First-principles data

compound & space group & system & method & remark & result \\
\hline
the gas-phase reaction Te(SiMe3)2 + NH3 → Te(SiMe3)(NH2) + SiHMe3 & - & - & r²SCAN-D4//PBE0-D3(BJ) & not checked against measurements & reaction enthalpy change, ΔH_rxn (298 K) 133.5 kJ/mol \\
reaction Mo(CH2CHCH2)Cp(CO)2* → Mo(CH2CHCH2)(CO)2* + (Cp)* on Mo(110) precovered with 4.6 NH per nm² & - & A = 1.75 nm² & harmonic transition-state theory on RPBE//rev-vdW-DF2 & a lower path may have been missed; only an estimate, as no saddle converged; may be too fast, as any rise to the separated fragments isn't counted; DFT didn't follow the whole path & log10 of the forward rate coefficient in s⁻¹ at 200 °C -11.9; log10 of the forward rate coefficient in s⁻¹ at 300 °C -7.5; log10 of the forward rate coefficient in s⁻¹ at 400 °C -4.5; log10(s_r) at 300 °C, with s_r the reactive sticking coefficient without blocking by the layer -11.8 \\
Cl-segregated Mo(110)/Ru(0001) coincidence interface & - & A = 1.05 nm² per solute, coincidence lattice of 15:16 surface meshes, azimuthal rotation 24.7°, Ru strained by 3% and 0.9% & RPBE & the same calculation in r2SCAN missed its lab check; an idealized interface, with no sites tried inside the Ru & solute-induced change in the work of separation per solute atom in the Rice-Wang model, solute on the Mo side after fracture (negative = embrittling) -4.75 eV \\
amorphous Si3N4 with 4.3 NH2 and 4.3 NH per nm² & - & reaction Ru(PhEt)(Et-chd) → Ru(PhEt)* + Et-chd (Ru(PhEt)(Et-chd) = (1-ethyl-1,4-cyclohexadiene)(ethylbenzene)ruthenium) at a full inhibitor layer of acetic acid (bound by AcOH + NH2* → C2H3O2* + NH3; 4.3 per nm²), less one molecule per cell,, 1.16 nm² cell & rev-vdW-DF2//r²SCAN+rVV10 & not checked against measurements; from a constrained structure, not a true saddle; its edge-sharing tetrahedra may be unusually reactive; one patch of a glass that a learned potential made; the slab has a lower form & apparent barrier (transition state vs. separated reactants) 1.15 eV; E_TS(inhibited) − E_TS(uninhibited), each at its best site -0.35 eV \\
interstitial H in loosely packed, low-density amorphous InGaZnO₄ (4.75 g/cm³) & - & average over sites & HSE06 hybrid DFT & a learned potential made the glass; not checked against measurements; in r2SCAN it would probably ionise first at some sites; a larger cell would probably lower r2SCAN's barrier at some sites & min. single-hop energy barrier for hydroxyl formation from H bound to metal, charge state -1 1.22 eV \\
Ag_3 on clean ZrN(100) & - & lowest-energy structure found, unreacted with the surface & r²SCAN+rVV10 & this method missed its lab check; the program warned about an electronic state & E_(N−1) + E_1 − E_N (adsorbed clusters and isolated adatom) 0.43 eV \\
Si(100)-(2×1), with one H on each dimer atom & - & reaction Si-H* + Mo(cht)(CO)3 → Si-Mo(CO)3(cht·H)* (Mo(cht)(CO)3 = tricarbonyl(cycloheptatriene)molybdenum), 1.18 nm² cell & optB88-vdW//r²SCAN+rVV10 & r2SCAN+rVV10 missed its lab check on barriers & E_a from the adsorbed state 1.10 eV; apparent barrier (transition state vs. separated reactants) 0.39 eV \\
reaction CN* → C* + N* on Ir(111) precovered with 7.8 CH per nm² & - & A = 1.03 nm² & optB88-vdW//rev-vdW-DF2 & not checked against measurements & ΔE_rxn (species adsorbed separately) 1.38 eV \\
cobalt disilicide & Fm3̄m & Cr-on-Si substitution & DFT (PBEsol) & not checked against measurements & E_f − E_f,min for Cr sites, Co-rich limit bounded by zero native defect formation energy 1.04 eV; E_f − E_f,min for Cr sites, Si-rich limit bounded by zero native defect formation energy 1.47 eV; E_f − E_f,min for Cr sites at mid-range chemical potentials 1.25 eV \\
baddeleyite-type hafnium dioxide & - & Ru-on-Hf substitution, charge -3, spin 1/2, about C1 symmetry, nucleus: O with 2 Hf at 1.93 to 1.94 Å, 3.13 Å from the atom with the most spin & HSE06 hybrid DFT & this charge is never the stable one & oxygen-17 hyperfine interaction tensor eigenvalue closest to zero -1.70 MHz; oxygen-17 hyperfine interaction tensor eigenvalue with the middle absolute value -1.75 MHz; ¹⁷O principal hyperfine coupling constant (largest in magnitude) -4.43 MHz; A_iso^core(¹⁷O) 0.46 MHz \\
a free-standing (111) film of 5 cation layers cut from monoclinic (P21/c) Hf0.5Zr0.5O2 & - & Hf and Zr in alternate planes, with 2 H2O taken up on each face per 49 Å² cell & r²SCAN+rVV10 & not checked against measurements & diagonal component of the surface stress tensor along the 7.29 Å cell edge (tension positive) 4.06 N/m; in-plane surface stress normal to the 7.29 Å lattice vector (positive = tensile) 0.56 N/m; magnitude of the surface shear stress along the 7.29 Å cell edge 0.80 N/m \\
the fourth transition state in the aqueous cleavage of the Si-O bond of Si(OSiH3)2F-OSiH3 (a cluster model of SiO2) by water (helped by NH4⁺) & - & 3 further explicit waters, etchant at 1 mol/L, associative path; at this point: Si-O breaks & B3LYP-D4/C-PCM & - & distance between the central Si and the leaving O 2.240 Å; magnitude of the unstable-mode frequency 106 1/cm \\